First-principles data

rVV10 gives Ge5C7 (P3m1) (-3% biaxial strain in the (0001) plane) a near-Fermi-level density of states (DOS, window half-width ≈ 0.4 eV) of 0.145 states/eV per atom, a ΔE vs. the undeformed cell of 27.01 meV atom⁻¹ and a half-trace of the in-plane stress tensor (compression negative) of -12.59 GPa.